Calculations on a neutral hydrogen interstitial in Ga$_2$MnO$_8$W in Cmmm, orthorhombic (24 atoms/cell) with r2SCAN+rVV10 yield a calculated widest DOS gap near the Fermi level E$_F$ of 0.871 eV and a calculated highest occupied to lowest unoccupied eigenvalue gap of 0.326 eV.